Calculated properties

r2SCAN+rVV10 run on half-monolayer (2×1) phase of O in triply coordinated sites on Mo(110), surface Mo atom (bonded to 2 O and 10 Mo, and to O and N of the adsorbate; 0.9 Å below the adsorbate-free surface's top heavy atom) beside intact adsorbed N2O, θ = 0.89 nm⁻² (remark: at best metastable, as a reacted form is lower) finished: shortest Mo–O bond = 2.02 Å, distance from Mo to its farthest bonded O neighbor = 2.14 Å, length of the shortest molybdenum–molybdenum bond = 2.67 Å, length of the longest molybdenum–molybdenum bond = 3.33 Å, molybdenum–oxygen bond distance to the adsorbate = 2.15 Å, molybdenum–nitrogen bond distance to the adsorbate = 2.30 Å
PBE0-D3(BJ) run on gaseous Cd(NEtMe)2 finished: molecular dipole moment = 0.43 D, HOMO energy, E_HOMO = -5.48 eV, calculated HOMO-LUMO separation = 4.96 eV, E_ZPE = 572.8 kJ mol⁻¹, standard entropy S° at 298 K = 492 J/(mol K), strongest infrared absorption peak, harmonic wavenumber = 2935 cm⁻¹
scalar-relativistic PBE0 run on an isolated pair of neutral Ge and Nb atoms, lowest electronic state found, relative to the separate atoms (remark: not checked against measurements) finished: energy relative to the separated atoms at R = 1.3 Å = 40.27 eV, energy relative to the separated atoms at R = 1.4 Å = 25.52 eV, energy relative to the separated atoms at R = 1.5 Å = 15.85 eV, energy relative to the separated atoms at R = 1.6 Å = 9.403 eV, energy relative to the separated atoms at R = 1.8 Å = 1.940 eV, energy relative to the separated atoms at R = 2 Å = -1.102 eV
r2SCAN run on H interstitial in an amorphous In-Ga mixed oxide (In:Ga = 1:2 by moles of metal), charge +1 (hydroxyl), O–Ga bond lengths 1.88 and 1.91 Å, H to next O 1.8 Å (remark: a learned potential made the glass; this method's wavenumbers just missed their lab check) finished: harmonic vibrational frequency of the O-H stretch = 3341 cm⁻¹, O-H bond length = 0.984 Å, Bader net charge on hydrogen = 0.65 e
transition-state theory on r2SCAN+rVV10 run on clean Cu(111), reaction SiH2(NEt2)2 → C8H21N2Si* + H* (by C-H scission; SiH2(NEt2)2 = bis(diethylamino)silane), cell footprint 1.48 nm², gas pressure set to 10 Pa (remark: this method missed its lab check on sticking probabilities; assumes that the H is carried off; with estimated vibrations) finished: log10 of the net rate per site in s⁻¹ at 150 °C, for this reaction in the absence of competing ones = 2.8, log10 of the net rate per site in s⁻¹ at 250 °C, for this reaction in the absence of competing ones = 4.1, log10 of the net rate per site in s⁻¹ at 350 °C, for this reaction in the absence of competing ones = 4.1, log10 of the net rate per site in s⁻¹ at 450 °C, for this reaction in the absence of competing ones = 3.6
r2SCAN run on beta-silicon carbide, substitutional selenium on the carbon site (SeC), q = +1, spin S = 1/2 finished: d_Se–Si (4 nearest Si) = 2.26 Å
r2SCAN+rVV10 run on Si(100)-(2×1), with one Cl on each dimer atom, O atom (in C4H8O; bonded to C, and to Si of the surface) of reacted butanal (inserted into a surface Si-Si bond), coverage 0.85 per nm² (remark: other products may be lower) finished: d(O–C) = 1.44 Å, distance from adsorbate O to the bonded surface Si atom = 1.64 Å, vertical offset Δz from the highest non-H atom of the pre-adsorption surface = -1.1 Å
HSE06 run on zinc-blende indium(III) phosphide (F-43m, No. 216), substitutional niobium on the indium site (NbIn) finished: luminescence band width at 300 K for capture of an electron by the defect with charge +1 = 0.23 eV
TASK on r2SCAN+rVV10 geometries run on ferroelectric Pca2_1 Hf₀.₅Zr₀.₅O₂(111) film sandwiched between Ru(0001) electrodes under short-circuit conditions, 6 cation planes thick, ordered alloy, hcp Ru strained to fit the film, abrupt single-domain model, polarization counted from cubic fluorite, with 1/2 O removed and 1/2 F added for each outermost cation at its top interface, polarized toward the top interface (remark: not checked against measurements) finished: ΔΦBn (top interface, vs. stoichiometric interface) = -0.14 eV
HSE06 run on YAG (yttrium aluminum garnet), interstitial molybdenum (Moᵢ) finished: nearest-neighbour Mo–O distance, charge state 0 = 2.16 Å
B2GP-PLYP-D3(BJ)//ωB97X-D3(BJ) run on gaseous RuI(CO)⁺, triplet, cation of: carbonyliodoruthenium (remark: the singlet is spin-contaminated, so the true gap is probably about twice this) finished: ΔE(triplet → singlet) excluding zero-point energy = 0.25 eV
ωB97M-V//ωB97X-D3(BJ) run on gaseous Ru(C6H6)(C4H6), name: (benzene)(butadiene)ruthenium (remark: the ion is at best metastable) finished: C 2p contribution to the orbital occupied by the extra electron at the optimized anion geometry = 74 %, Ru 4d contribution to the orbital occupied by the extra electron at the optimized anion geometry = 14 %, fraction of the excess-electron orbital not spanned by the occupied free-atom shells at the anion equilibrium geometry = 6 %, root-mean-square orbital radius r_rms of the excess electron (relaxed anion) = 2.3 Å
PBEsol run on Co_6 cluster on monolayer WSe₂, adsorption only, no surface reaction (remark: the same calculation in r2SCAN+rVV10 missed its lab check; rests on an intact structure that is metastable against reacting with the surface) finished: energy of the heaped or upright form less the flat-lying form = -2.20 eV
ωB97X-D3(BJ) run on gas-phase reaction CoCp(CO) + C6H5OH → CoH(OC6H5)Cp(CO), second reactant: a molecular model of a phenolic hydroxyl; surface modeled: an oxidised carbon mask, or a resist finished: entropy of reaction at 298 K and 1 bar = -198.5 J/(mol K), ZPE correction to ΔH_rxn = 0.6 kJ mol⁻¹
detailed balance with unit sticking on r2SCAN+rVV10//rev-vdW-DF2 run on SiH₄(ads) on Mo₅Si₃(110) with Si termination (remark: the same calculation in rev-vdW-DF2 missed its lab check on binding energies; some starts fell apart, so it may be short-lived) finished: desorption rate constant at 200 °C, log10(k/s⁻¹) = 2.8, desorption rate constant at 300 °C, log10(k/s⁻¹) = 5.1, desorption rate constant at 400 °C, log10(k/s⁻¹) = 6.6
RPBE//rev-vdW-DF2 run on splitting of surface-bound C₂H₂ into 2 surface-bound CH fragments on iridium(111) with a pre-existing zinc coverage of 15.5 atoms per nm², cell cross-section 1.03 nm^2 (remark: the saddle has no imaginary mode on a rigid slab; the clean surface's value is doubtful) finished: ΔEa,app (covered − clean), with gas-phase reference states = 3.88 eV
r2SCAN ΔSCF on HSE06 geometries run on SiO2 on Si(001) (model 2), O atom (bonded to 2 Si at 1.62 to 1.64 Å with an angle of 145°; 3.4 Å from the defect's centre; 1.4 Å into the amorphous SiO2 from the interface) at a Si dangling bond (backed by three Si, a model of the Pb1 centre) (charge 0; spin moment 1 μB; 1.1 Å into the Si from the interface) in a stack (remark: atoms' shifts narrowly missed their lab check; one small model of the interface; the mean of any spin-split line) finished: O 1s BE shift vs. the same atom without the defect = -0.04 eV
r2SCAN run on amorphous In-Ga-Zn oxide (In:Ga:Zn = 1:3:6), Zn atom (bonded to 4 O; 2.98 Å from the defect) at an O vacancy (charge +2; the missing O was bonded to 1 In and 2 Zn; nearest metals In at 2.1 Å, Zn at 2.3 Å, Zn at 3.0 Å, Ga at 3.3 Å and Zn at 3.4 Å) (remark: not checked against measurements; a learned potential made the glass; without the cell's charged background, about 0.2 eV higher per unit of positive charge; with the core hole its sign may differ) finished: initial-state chemical shift of the Zn 1s binding energy from its mean in the defect-free film = 0.41 eV, initial-state ΔBE(Zn 1s) vs. the same atom without the defect = 0.49 eV
r2SCAN on HSE06 geometries run on alpha-quartz silicon dioxide (P3₂21, No. 154), vacancy–phosphorus defect pair (VO–PSi), charge 0, spin 1/2, about C1 symmetry, nucleus: O with 1 Si at 1.62 Å and 1 P at 1.64 Å, 4.11 Å from the atom with the most spin finished: CQ(¹⁷O) = -6.39 MHz, integrated spin magnetization in the atom's Voronoi volume = 0.097 electrons
HSE06 on r2SCAN geometries run on germanium (Ge) (Fd-3m, No. 227), germanium interstitial at the 30° Shockley partial, Burgers vector 1/6⟨112⟩, line along ⟨110⟩, glide plane (111), core structure: glide set, with its core atoms paired along the line, one defect per 16.1 Å of line (remark: not checked against measurements; an electronic state is unsure) finished: stable q (core site, EF − EV = Eg/2) = 0.00 e, stable q (bulk site, EF − EV = Eg/2) = 0.00 e, charge transition level ε(+2/0) in the bulk, relative to the VBM = 0.34 eV
r2SCAN+rVV10//rev-vdW-DF2 run on formation of cyclo[C(CH₃)(Si)CHCHCHCH]* and H* from cyclo[C(CH₃)(SiH)CHCHCHCH]* on the Si termination of PtSi(011) (lattice constants b < a < c) (remark: the same calculation in rev-vdW-DF2 missed its lab check) finished: activation barrier relative to the adsorbed reactant = 0.49 eV
r2SCAN + Landauer transport run on Σ9 (114)[1-10] symmetric tilt grain boundary in CsCl-type RhAl (remark: this method missed its lab check on pure metals' clean boundaries) finished: specific resistance = 3.65 fΩ m², R̄ = 62.3 %, conductance per area from the Landauer formula = 0.1703 ×10¹⁵ S/m²
r2SCAN ΔSCF on r2SCAN+rVV10 geometries run on H-terminated Si₀.₅Ge₀.₅(100)-(2×1) (one H per dimer atom), C atom (bonded to 3 H and N; one of 2 alike) of intact adsorbed 1,3-dimethylimidazol-2-ylidene, θ = 0.82 nm⁻² (remark: one random arrangement of the alloy; at best metastable, as a reacted form is lower; a bond of the surface opens) finished: C 1s core-level binding energy (CLBE, from the surface's pre-adsorption vacuum level, aligned to one measured peak) = 291.67 eV
B2GP-PLYP-D3(BJ)//ωB97X-D3(BJ) run on gaseous Ni(CO)2(py), name: dicarbonyl(pyridine)nickel (remark: not checked against measurements; the double hybrid and the other functionals disagree) finished: ionization energy without geometry relaxation = 8.46 eV, adiabatic ionisation energy = 8.00 eV
r2SCAN run on CsCl-type NiAl(110) / about 10 Å of melt-quenched TaN / CsCl-type NiAl(110) junction, lowest-energy of 3 small samples, layers listed bottom to top, close-packed rows parallel (remark: a learned potential made the glass) finished: net charge per unit area of the bottom NiAl from Bader analysis = -0.2 e/nm², net Bader charge per unit area of the TaN = -0.6 e/nm², areal net Bader charge of the upper NiAl = 0.8 e/nm²
r2SCAN+rVV10 with PBEsol's Born charges and ε∞ run on rutile-type TiO₂ with 2 substitutional Sc on the Ti sublattice and 1 vacancy on the O sublattice per 8-formula-unit cell, most stable configuration found, (101)-oriented film coherently strained on IrO₂, P1 symmetry, axes of the ideal rutile cell, monodomain, 0 K, fixed strain (remark: this method missed its lab check; r2SCAN+rVV10 missed a lab check of how strain shifts anatase's soft mode; undoped rutile TiO2 comes out much too soft) finished: out-of-plane induced polarization at 1 MV/cm (softer sense) = 3.68 μC cm⁻², dielectric energy storage density under 1 MV/cm perpendicular to the film for the softer field sign = 1.84 J/cm³
rev-vdW-DF2//PBE0-D3(BJ) run on gas-phase reaction MoOCl4 → MoOCl3 + Cl finished: reaction enthalpy at 298 K = 248.0 kJ mol⁻¹
r2SCAN+rVV10 run on bare Co(0001), reaction Hf(NMe2)4 → Hf(NMe2)3* + NMe2* (Hf(NMe2)4 = tetrakis(dimethylamido)hafnium) at a full inhibitor layer of 3-hexyne (bound by hexyne → C6H9* + ½ H2; 3.4 per nm²), less one molecule per cell,, 1.47 nm² cell (remark: not checked against measurements) finished: energy of the adsorbed products relative to the separated reactants = 0.50 eV
ωB97M-V/SMD//B3LYP-D4 with no outer waters run on the aqueous conversion of [Ba(C3H2O4)(H2O)6] (distorted dodecahedral, singlet, ligand bound by 2 carboxyl O) to [Ba(C3H2O4)(H2O)6] (capped square antiprismatic, singlet, ligand bound by 3 carboxyl O), ligand, in any protonation state: malonate (remark: not checked against measurements) finished: ΔG° at 25 °C = 8.0 kJ mol⁻¹
ωB97X-D3(BJ) run on gaseous Nb(NtBu)Cl3, name: (tert-butylimido)trichloroniobium finished: charge on the Nb atom from Hirshfeld population analysis (HPA) = 0.72 e, NtBu Hirshfeld charge = -0.12 e, per-atom Cl Hirshfeld charge = -0.20 e
r2SCAN+rVV10 run on monoclinic arsenic selenide (P2₁/c, No. 14), substitutional carbon on the selenium site (CSe), occupying 4e with 2 As neighbours at an average 2.41 Å finished: carbon Bader net charge at a total defect charge of 0 = -0.99 e, carbon Bader net charge at a total defect charge of -2 = -1.30 e
r2SCAN+rVV10 run on acetic acid adsorbed on amorphous Si2N2O with 1.7 NH2, 3.4 OH and 3.4 NH per nm², coverage 0.85 × 10¹⁴ cm⁻², molecular state (remark: not checked against measurements; one small patch, and a learned potential made the glass; the surface is metastable, as it has a lower form) finished: energy of adsorption, negative when adsorption is favorable = -1.05 eV